Computed values

ScF3(100) at its fivefold site, ligand transfer F* + HBr → Br* + HF, which hands Br to a top Sc atom (originally bonded to 5 F), 1.62 nm² cell; rev-vdW-DF2//r2SCAN+rVV10 (remark: r2SCAN+rVV10 missed its lab check on barriers; a higher saddle may lie on the way; a lower path may exist; the saddle covers only a later part of the step; the saddle covers only part of the step; the saddle may be that of another motion); backward barrier from the adsorbed product state 0.13 eV
RuO4 adsorbed on bare TiN(111), ending in Ti, coverage 1.08 per nm², reacted: split into Ru (on Ti) and 4 × O (on Ti), 4 Ru-O bonds opened; rev-vdW-DF2 (remark: the same calculation in r2SCAN+rVV10 missed its lab check; other products may be lower); reactive adsorption energy relative to the gas-phase molecule (negative = exothermic) -18.76 eV
α-quartz germanium(IV) oxide, germanium vacancy, M_tot = 1 μ_B at q = -3, M_tot = 0 μ_B at q = -4; r2SCAN meta-GGA (remark: one charge is never the lowest (negative U); an unsure charge correction; this method missed its lab check); (-3/-4) thermodynamic transition level above the valence band edge 3.23 eV; (-3/-4) thermodynamic transition level below the conduction band edge 0.99 eV
ZnInGaO4 (space group R3m), Ir on In's site; HSE06 hybrid DFT (remark: spin-orbit coupling matters here, and is left out; less sure for a partly filled d or f shell; a charge may not be stable; the carriers may be the host's own; the host's gap may be too narrow); (+3/+2) thermodynamic transition level above the valence band edge 0.01 eV; (+3/+2) thermodynamic transition level below the conduction band edge 3.04 eV
one adsorbed tin atom at a step with a triangular microfacet (B type) on the (0001) surface of ruthenium; DFT (PBEsol) (remark: the same calculation in r2SCAN+rVV10 missed its lab check on barriers); upper-terrace surface diffusion activation energy, hop mechanism 0.128 eV; ledge diffusion barrier, hopping at the foot of the step 0.391 eV; step-descent barrier by hopping, from the upper step edge 0.568 eV; Ehrlich-Schwoebel (ES) barrier, hopping mechanism, as descent saddle minus terrace saddle 0.556 eV; interlayer diffusion barrier by the exchange (push-out) mechanism, from the upper step edge 0.867 eV; ES barrier for descent by exchange, E_saddle(step) − E_saddle(terrace) 0.855 eV
amorphous In-Ga oxide (In:Ga = 1:1), H on metal at interstitial H (charge -1); HSE06 on r2SCAN geometries (remark: such values missed their lab check, which had only other elements; a learned potential made the glass; some sites include a lasting rearrangement of the glass; most sites probably have a lower form); magnitude of the ²H NQCC C_Q, 32-site average 0.071 MHz; lower end of the range of ²H C_Q magnitudes at 32 sites 0.034 MHz; magnitude of the ²H NQCC C_Q, highest of 32 sites 0.108 MHz; 1σ scatter of absolute ²H C_Q values over 32 sites 0.021 MHz; mean abs(C_Q) of ²H over 3 sites coordinated by 2 Ga 0.073 MHz; mean abs(C_Q) of ²H over 4 sites coordinated by 1 In 0.057 MHz
gaseous Zn(C18H24N3)2 (C18H24N3 has SMILES CC(C)(C)c1cccc([N-]c2cccc(C(C)(C)C)n2)n1), from the solid, SG P21, 4 formula units in the primitive cell; rev-vdW-DF2; total dipole moment μ_tot 1.86 D; Zn-N bond length (avg.) 2.036 angstrom
surface-fluorinated monoclinic ZrO2(-111) (F coverage: 18.0 atoms/nm²), reaction Zr* + 4 F* + 3 Sn(acac)2(g) → Zr vacancy + ZrF(acac)3(g) + 3 SnF(acac)(g) at a top Zr atom (originally bonded to 6 F; already out on the surface, 6.4 Å from its lattice site), for a reconstructed variant of the surface, lateral cell area 1.33 nm²; RPBE//r2SCAN+rVV10 (remark: r2SCAN+rVV10 missed its lab check on which materials etch; the surface has many rebuilt forms, and lower ones may exist; the surface is metastable, as it has a lower form); overall reaction energy per atom removed 0.26 eV
gas-phase abstraction Ti(N(CH3)2)2Cl2 + CH3 → Ti(CH3NCH2)(N(CH3)2)Cl2 + CH4; ωB97M-V//ωB97X-D3(BJ) (remark: this method missed its lab check on activation energies); activation enthalpy at 298 K relative to the separated reactants on the doublet surface 34.0 kJ/mol
clean (10-10) surface of GaN, surface Ga atom (bonded to 3 N, and to C of the adsorbate; 0.1 Å above the adsorbate-free surface's top heavy atom) beside intact adsorbed CO, at a coverage of 1.01/nm²; r2SCAN ΔSCF on r2SCAN+rVV10 geometries (remark: its lab check passed, but had no case like this; its calibration, in a metal, may not carry over); EB(Ga 2p3/2) (adsorbate-free surface E_vac = 0, calibrated to one experimental line) 1121.92 eV
pre-reactive complex in the gas-phase reaction of Si(CH3)3(OCH3) with SiCl(OSiH3)3 to give SiCl(CH3)3 and Si(OCH3)(OSiH3)3, singlet; second reactant: a molecular model of a chloride; surface modeled: silica; ωB97X-D3(BJ); Si-O internuclear distance for the bond broken in going from reactants to products 1.67 angstrom; MBO of the Si–O bond that breaks in the reaction 1.00; Si-Cl internuclear distance for the bond broken in going from reactants to products 2.05 angstrom; MBO of the Si–Cl bond that breaks in the reaction 1.11; r_Si–Cl (bond formed during the reaction) 4.57 angstrom; Mayer bond order of the new Si–Cl bond made by the reaction 0.00
Si(100)-(2×1) with H-Si-Si-H surface dimers, reaction Si-H* + SbCl3 → Si-SbCl2* + HCl (ligand exchange on a hydrogen-ended surface), A = 1.18 nm² per surface cell; transition-state theory on ωB97M-V//r2SCAN+rVV10 (remark: not checked against measurements; a lower path may exist); log10 of the surface reaction rate constant in s⁻¹, starting from the adsorbed state, at 300 °C -6.5; log10 of the surface reaction rate constant in s⁻¹, starting from the adsorbed state, at 400 °C -3.6
monoclinic hafnium(IV) oxide (space group P21/c), substitutional yttrium on the hafnium site paired with substitutional magnesium on the hafnium site, defect charge of -1; r2SCAN meta-GGA; QTAIM charge of a single O atom 1.4 Å away from the defect centre -1.39 e; QTAIM charge of a single O atom 1.7 Å away from the defect centre -0.75 e; QTAIM charge of a single O atom 2.5 Å away from the defect centre -1.32 e; QTAIM charge of a single O atom 2.7 Å away from the defect centre -1.38 e; q_Bader(O) for one atom 2.9 Å from the defect center (lower of 2 distinct values at this distance) -1.36 e; Bader charge of one O atom 2.9 Å from the defect center (higher value of the 2 types at that distance) -0.77 e
layered hexagonal AlN alloyed with Zn and Ti (16.7% and 16.7% of the cation sublattice, respectively), flat layers imposed, Al32Zn8Ti8N48 SQS supercell, one configuration, coherent with wurtzite (0001) at -2% biaxial strain; HSE06 on r2SCAN+rVV10 geometries (remark: not checked against measurements); energy relative to the wurtzite film 481.4 meV per formula unit
non-crystalline Si3N4 with areal densities of 4.3 fluorine atoms/nm² and 4.3 NH groups/nm², etch step (*N)2(*NH)SiF + HF(g) + NH3(g) → (*N)2SiF2···*NH2 + NH3(g) (HF adding across the Si-N back bond (to *NH), with NH3 as the proton's relay), at the reacting Si, whose initial neighbours F, N, N and N sit at 1.59, 1.69, 1.80 and 1.84 Å, lateral cell area 1.16 nm²; transition-state theory on HSE06-D3(BJ)//r2SCAN+rVV10 (remark: r2SCAN+rVV10 missed its lab check on barriers; its edge-sharing tetrahedra may be unusually reactive; one patch of a glass that a learned potential made; one site of one small amorphous model; other bonds change too; the surface is metastable, as it has a lower form); log10 k (k in s⁻¹, reaction from the adsorbed state, 25 °C) 1.9; log10 k (k in s⁻¹, reaction from the adsorbed state, 250 °C) 6.5; log10 k (k in s⁻¹, reaction from the adsorbed state, 600 °C) 8.9
the reaction CH* + O* → OH* + C* on Ir(100); harmonic transition-state theory on RPBE//rev-vdW-DF2; common logarithm of the rate constant of the forward reaction in s⁻¹ per site, at 200 °C and unit coverages -2.4; common logarithm of the rate constant of the forward reaction in s⁻¹ per site, at 300 °C and unit coverages 0.3; common logarithm of the rate constant of the forward reaction in s⁻¹ per site, at 400 °C and unit coverages 2.1; 300 °C reverse rate constant per site at unit coverages, log10(k/s⁻¹) 0.9
c-boron nitride, substitutional bromine on the nitrogen site; r2SCAN with HSE06 band edges (remark: a charge may not be stable); lower limit of the stable charge states -1 e
amorphous In2O3, O atom (neighbours In at 2.17 Å (which has 6 O), In at 2.18 Å (6 O), In at 2.29 Å (6 O), In at 2.37 Å (6 O)), defect-free, quenched sample 5, 1 eV broadening, energy scale calibrated to ZnO's measured peak; r2SCAN with a full core hole (remark: not checked against measurements; a learned potential made the glass); maximum cross-section σ_max of the 1st of 2 O K-edge absorption peaks 1.02 Mb; σ_abs at O K-edge peak 2 of 2 0.93 Mb
acidic hydrolytic cleavage of the Ge-O bond joining GeF3 and OSi(OH)3 by H3O⁺ in aqueous solution, as a cluster model of germanium silicate, extra explicit waters: 3, etchant: 1 M, mechanism: associative; PBE0-D3(BJ)/SMD//B3LYP-D4 (remark: this method missed its lab check); largest free energy barrier at 25 °C measured from the reactants or any preceding minimum 32.5 kJ/mol; log10 k (Eyring, per bond, k in s⁻¹, 25 °C, 1 M etchant) 7.1
rutile GeO2 (P42/mnm) with Cl on 1.04% of the O sites (7.5×10²⁰ cm⁻³), periodic array of neutral dopants, at the undoped r2SCAN lattice, no spin-orbit coupling; r2SCAN meta-GGA (remark: the same calculation in HSE06 missed its lab check); Fermi level position above the VBM 3.323 eV; absorption-edge blueshift 1.022 eV; optical (conductivity) effective mass of electrons 0.421 m_0; unscreened plasma frequency 1.56 eV
nickel interstitial in amorphous Si4O5N2, charge state 0, averaged over the lowest-energy site in each cell; HSE06 on r2SCAN geometries (remark: not checked against measurements; a learned potential made the glass); formation energy with μ_Ni set to the energy of an isolated Ni atom -2.39 eV
H2 adsorbed on Mo(321) precovered with 2.7 CH2CHCH2 per nm², 1.11 nm² cell; rev-vdW-DF2; minimum adsorbate–surface H–Mo distance 1.92 angstrom; H–H bond length in the adsorbate 0.86 angstrom
free-standing (0001) film of 6 cation layers cut from hexagonal (P-3m1) La2O3, indexed on a 3.9 × 3.9 × 6.1 Å cell, 2×2 cell, bare, doped with 1 Hf for La and 1 N for O per 53 Å² cell, dopants in the outermost cation layer; r2SCAN+rVV10 (remark: not checked against measurements; includes a lasting rearrangement of the host; the k-mesh can miss a band edge); E_vac − E_VBM at the surface closest to the dopants 4.58 eV; ionisation potential of the surface furthest from the dopants 5.02 eV; electron affinity of the surface near the dopants 1.45 eV; electron affinity of the far surface 1.89 eV; calculated band gap (counting any surface states) 3.12 eV
amorphous In-Ga-Zn oxide (In:Ga:Zn = 3:2:1), Ga atom (with a share of the trapped electrons; neighbours O at 1.87, 1.91 and 1.98 Å; nearest metal In at 2.68 Å; 1.53 Å from the defect) at an O vacancy (charge 0; the missing O was bonded to 2 In, 1 Ga and 1 Zn; nearest metals Ga at 1.5 Å, In at 2.1 Å, In at 2.6 Å, Zn at 2.9 Å and Zn at 3.0 Å); r2SCAN meta-GGA (remark: a learned potential made the glass); number of s electrons gained within the atom's sphere on introducing the defect 0.15